Compound; Symmetry; System; Functional; Remark; Result
MgO2; Pa-3; Y substituting for Mg, 1 in 16; MN15-L; -; "M_tot per cell 1 μ_B; maximum local spin moment 0.103 μ_B"
ZrMoSi₄C₆; Pmm2, No. 25; Nb replacing Zr (Nb_Zr), sublattice concentration 1/4; PET-OMAD-S (machine-learned potential); -; substitutional energy 0.32 eV
Ga₂S₂Te; I4₁md, No. 109; Fe replacing Ga (Fe_Ga), sublattice concentration 1/16; r²SCAN; -; "M_tot per cell 5 μ_B; maximum local spin moment 3.655 μ_B"
SrS3; Aea2; (100) surface, 16.9 Å film; optB88-vdW; -; E_vac − E_CBM 3.80 eV
ordered Cd₀.₃₇₅Hg₀.₁₂₅Zn₀.₅S; Pm, No. 6; Al replacing Cd (Al_Cd) (site 3 of 3), sublattice concentration 1/6; PET-MAD-S 1.6 (machine-learned potential); -; substitutional energy -1.08 eV
ordered Fe₃Ni₄Al₀.₅Ga₀.₅; Cmmm, No. 65; -; GGA-PBEsol; -; volume per atom 11.0 Å³ per atom
Ga2AlP2As; P3m1; neutral P-on-As antisite (next to 1 Al and 3 Ga), 36-atom cell, from the pure elements; DFT-LDA; doubtful: it includes the strain energy of another functional's geometry; energy of formation -0.19 eV
TlSe-type In₀.₅Ga₀.₅Te; -; Sn replacing Te (Sn_Te), sublattice concentration 1/16; SCAN+rVV10; -; calculated HOMO-LUMO gap 0.134 eV
NiCu5; Amm2; neutral Cu vacancy (site 3 of 5), 36-atom cell, Ni-rich; optB88-vdW; doubtful: it includes the strain energy of another functional's geometry; energy of formation 0.77 eV
Ga3N2P; P31m; (10-10) surface, 10.2 Å film; r²SCAN; -; calculated minimum vertical band gap 1.587 eV
In₂SSeTe; -; neutral In monovacancy (V_In) (5-fold site) in a sheet, 35 atoms/cell; r²SCAN; doubtful: the cells may differ in a second way, such as a distortion that only some of them made, so their differences needn't come from the stated change; WF 4.65 eV
Cs₄RbCuSb₂; R3̄m, No. 166; neutral Cu-on-Sb antisite (Cu_Sb), 32 atoms/cell; optB88-vdW; doubtful: the moment doesn't fit the electron count, so bands are partly filled on this k-mesh; "M_tot per cell 1.701 μ_B; maximum local spin moment 0.062 μ_B"
ordered Sn₀.₄₃₇₅Ge₀.₅₆₂₅; P3m1, No. 156; neutral Ge monovacancy (V_Ge) (site 3 of 9), 48 atoms/cell; GGA-PBEsol; doubtful: the moment doesn't fit the electron count, so bands are partly filled on this k-mesh; "M_tot per cell 0.527 μ_B; maximum local spin moment 0.040 μ_B"
GdCoSi3; I4mm; (100) surface, 4.0 Å film; GGA-PBEsol; -; calculated band gap 0.00 eV
NbW2MoS8; Imm2; Ga substituting for W, 1 in 4; r2SCAN+SOC; doubtful: it includes the strain energy of another functional's geometry; substitutional energy 4.27 eV
Pb₂ZnSnSe₂Te₂; P1̄, No. 2; -; GGA-PBEsol; -; volume per atom 27.7 Å³ per atom
(100) VBiO₃ surface; Pnma, No. 62; film thickness 5.6 Å; r2SCAN+rVV10; -; surface energy σ 1.04 J m⁻²
ZrNb₃C₄; R3̄m, No. 166; B replacing C (B_C) (next to 3 Nb and 3 Zr), sublattice concentration 1/16; BEEF-vdW; -; electronic density of states near the Fermi level (within about 0.4 eV) 0.349 states/eV per atom
Fr2KAlCl6; Fm-3m; (110) surface, 7.5 Å film; HSE; -; ionization energy 7.09 eV
tetradymite-type Sb2SeTe2; R-3m; S substituting for Te, 1 in 14; BEEF-vdW; -; calculated HOMO-LUMO gap 0.179 eV
Ti₃AuH₃; Pm3̄n, No. 223; Mo replacing Ti (Mo_Ti), sublattice concentration 1/12; MS0; -; electronic density of states near the Fermi level (within about 0.4 eV) 0.464 states/eV per atom
SrCu2O3; Cmmm; Sc substituting for Cu, 1 in 12; DFT-LDA; -; electronic density of states near the Fermi level (within about 0.4 eV) 0.311 states/eV per atom
(100) Z-phase TaCrN surface; P4/nmm, No. 129; film thickness 6.0 Å; GGA-PBEsol; -; WF 4.26 eV
(101) BaPbCl₄ surface; P4/mmm, No. 123; film thickness 16.3 Å; r²SCAN; -; E_vac − E_CBM 3.57 eV